Simulation summary

RbSnIO<sub>6</sub> [#182] (at 300 K) was studied in DFT (r2SCAN), where its median group speed of heat-carrying modes in the direction of poorest heat conduction equals 1.3 km s⁻¹ and its median relaxation time τ of the heat carriers in the most thermally resistive direction equals 13 ps.

Within r2SCAN + spin-orbit coupling, SbSiTe3 [R-3] (remark: The undoped crystal's own electrons and holes change the coefficient by 10 μV/K or more up to 10¹⁸ per cm³ at 600 K and up to 10¹⁹ at 900 K, and the second set's often at heavier doping and lower temperature too. Those values hang on the gap, and on giving electrons and holes the same relaxation time. r2SCAN usually makes a gap too narrow. HSE06 gives these bands a gap of 0.66 eV) is found to have a σ/τ (undoped, 300 K) of 5.7e-05 ×10¹⁸ per Ω m s, a σ/τ (undoped, 600 K) of 0.024 ×10¹⁸ per Ω m s and a σ/τ (undoped, 900 K) of 0.24 ×10¹⁸ per Ω m s.

ZnCoF<sub>4</sub> [#14] was studied in r2SCAN+U, where its rms displacement of Zn along the a axis at 298 K equals 0.085 Å, its root mean square displacement (RMSD) of Zn along the crystallographic b axis at 298 K equals 0.090 Å, its root-mean-square displacement of zinc along the c axis at 298 K equals 0.085 Å, its rms displacement of Co along the a axis at 298 K equals 0.082 Å, its root mean square displacement (RMSD) of Co along the crystallographic b axis at 298 K equals 0.085 Å and its root-mean-square displacement of cobalt along the c axis at 298 K equals 0.082 Å.

Within DFT (r2SCAN), Sr2CuZnO2Se2 [P3m1] is found to have a mean force-constant self-term for Sr of 109 N/m, a mean force-constant self-term for Cu of 98 N/m, a mean force-constant self-term for Zn of 126 N/m, a mean force-constant self-term for O of 140 N/m and a mean force-constant self-term for Se of 97 N/m.

Within DFT (r2SCAN), CuCrTeO<sub>6</sub> [#102] is found to have a mean force-constant self-term for Cu of 237 N/m, a mean force-constant self-term for Cr of 332 N/m, a mean force-constant self-term for Te of 586 N/m and a mean force-constant self-term for O of 221 N/m.

KYGeS4 [P21] (at 300 K) was studied in r2SCAN+rVV10, where its κ<sub>lat</sub> equals 1.2 W/m-K, its lattice thermal conductivity κ<sub>l</sub> in the absence of isotopic disorder equals 1.2 W/m-K, its phonon thermal conductivity for a grain size of 100 nm equals 0.96 W/m-K, its lattice contribution to the thermal diffusivity equals 0.78 mm²/s, its isochoric heat capacity per unit volume equals 1.52 MJ/(m³ K) and its heat-capacity-weighted phonon–phonon linewidth in per cent of frequency equals 2.8.

Mg<sub>7</sub>NiO<sub>8</sub> [#123] was studied in r2SCAN+U, where its root-mean-square displacement of magnesium along the c axis at 298 K equals 0.063 Å, its √⟨u_⊥c²⟩ of Mg at 298 K equals 0.063 Å, its root-mean-square displacement of nickel along the c axis at 298 K equals 0.058 Å, its √⟨u_⊥c²⟩ of Ni at 298 K equals 0.058 Å, its root-mean-square displacement of oxygen along the c axis at 298 K equals 0.063 Å and its √⟨u_⊥c²⟩ of O at 298 K equals 0.063 Å.

Na2PtF6 [P321] was studied in DFT (r2SCAN), where its maximum Pockels coefficient r<sub>max</sub> equals 0.70 pm/V, its (n³r)_max equals 2.20 pm/V and its maximum electro-optic figure of merit n³r/ε (ε along the field) equals 0.50 pm/V.

Within DFT (r2SCAN), CoNi<sub>7</sub>Si<sub>8</sub> [#2] (at 600 K) (remark: metallic, and in good metals electrons carry most of the heat; the lattice part leaves out scattering by electrons, so may be too high) is found to have a κ<sub>lat</sub> of 5.0 W/m-K, a lattice thermal conductivity κ<sub>l</sub> in the absence of isotopic disorder of 5.0 W/m-K, a phonon thermal conductivity for a grain size of 100 nm of 4.0 W/m-K, a lattice contribution to the thermal diffusivity of 1.5 mm²/s, an isochoric heat capacity per unit volume of 3.37 MJ/(m³ K) and a heat-capacity-weighted phonon–phonon linewidth in per cent of frequency of 2.2.

NiSn(BO3)2 [R-3] was studied in hybrid DFT (HSE06), where its high-frequency dielectric constant equals 3.44, its refractive index equals 1.86, its birefringence equals 0.107, its below-bandgap Fresnel reflectance equals 0.090 and its electronic polarizability α<sub>e</sub> equals 10.1 Å³ per formula unit.

SbBO<sub>4</sub> [#141] (at 600 K) was studied in DFT (r2SCAN), where its frequency ω at which the normalized cumulative κ<sub>L</sub> reaches 50% equals 103 1/cm and its frequency ω at which the normalized cumulative κ<sub>L</sub> reaches 90% equals 337 1/cm.

Within HSE06 + spin-orbit coupling, electrons in Ca2V2O7 [P-1] (remark: The electrons are so heavy that they may hop rather than move in bands, which the calculation assumes) is found to have a maximum power factor per unit relaxation time (PF/τ) at 300 K of 1.9 ×10¹⁰ W/(m K² s), a maximum power factor per unit relaxation time (PF/τ) at 600 K of 2.1 ×10¹⁰ W/(m K² s) and a maximum power factor per unit relaxation time (PF/τ) at 900 K of 2.1 ×10¹⁰ W/(m K² s).

LaScTeO<sub>6</sub> [#163] was studied in DFT (r2SCAN), where its strongest IR peak position equals 405 1/cm, its IR intensity of the most intense mode equals 1635 km/mol, its sum of infrared (IR) band intensities equals 7819 km/mol and its highest longitudinal-optic (LO) polar mode frequency equals 726 1/cm.

Within DFT (r2SCAN), Nb5Ge3B [P63/mcm] is found to have a superconducting energy gap of 0.37 meV, a relative spread of the superconducting gap of 29 %, a superconducting London penetration depth of 69 nm, a coherence length in the superconducting state of 140 nm, a phonon-enhanced Sommerfeld coefficient of 17 mJ/(K² mol of formula units) and a DOS at E<sub>F</sub> summed over both spin channels of 0.51 per eV per atom.

Ba2ZnIrO6 [Fm-3m] was studied in DFT (r2SCAN), where its formation energy per atom equals -2.00 eV/atom.

BaPt(BO<sub>3</sub>)<sub>2</sub> [#148] (at 600 K) was studied in DFT (r2SCAN), where its median mean free path of heat carriers equals 25 nm, its median phonon group velocity (heat-carrying modes) equals 2.7 km s⁻¹ and its median relaxation time of heat-carrying phonons equals 7.3 ps.

BaCu<sub>2</sub>V<sub>2</sub>O<sub>8</sub> [#122] was studied in r2SCAN and HSE06, where its low-frequency dielectric constant equals 12.1.

CoC4N2H4Cl2 [Cmmm] was studied in hybrid DFT (HSE06), where its high-frequency dielectric constant equals 3.26, its refractive index equals 1.81, its birefringence equals 0.198, its below-bandgap Fresnel reflectance equals 0.082 and its electronic polarizability α<sub>e</sub> equals 15.0 Å³ per formula unit.

Within DFT (r2SCAN), BaAgCuS<sub>2</sub> [#67] is found to have an average LO phonon energy of 23 meV.

NdAg2In [Fm-3m] was studied in DFT (r2SCAN), where its phonon energy at which the cumulative resistivity at 77 K reaches 50% of its total equals 4.9 meV.

La2BiInO7 [Imma] (at 600 K) was studied in DFT (r2SCAN), where its κ<sub>lat</sub> equals 2.6 W/m-K, its lattice thermal conductivity κ<sub>l</sub> in the absence of isotopic disorder equals 2.6 W/m-K, its phonon thermal conductivity for a grain size of 100 nm equals 2.0 W/m-K, its lattice contribution to the thermal diffusivity equals 0.98 mm²/s, its isochoric heat capacity per unit volume equals 2.65 MJ/(m³ K) and its heat-capacity-weighted phonon–phonon linewidth in per cent of frequency equals 6.3.

Ba<sub>3</sub>SrS<sub>4</sub> [#65] was studied in r2SCAN+rVV10, where its V/N equals 31.3 Å3/atom.

Within DFT (r2SCAN), BaNi<sub>2</sub>Al<sub>9</sub> [#191] is found to have a TCR at 300 K of 0.38 % per K, a resistivity ρ at T = 77 K of 3.4 micro-ohm cm, a resistivity of a 8 nm nanowire along the most favorable of the three axes at 300 K of 36 micro-ohm cm, a 300 K current-weighted mean free path of conduction electrons of 8.6 nm, a τ<sub>Drude</sub> (300 K) of 12 fs and an electron thermal conductivity k<sub>e</sub> at 300 K (WF law) of 29 W/m-K.

MgHg3S4 [P-43m] was studied in r2SCAN+rVV10 and r2SCAN, where its Frohlich constant for electrons equals 0.655, its binding energy of the electron polaron equals 15 meV, its polaron effective mass m*<sub>p</sub> (electron) equals 0.11 mₑ, its Fröhlich α (holes) equals 1.92, its E<sub>b</sub> (hole polaron) equals 45 meV and its polaronic hole mass equals 1.5 mₑ.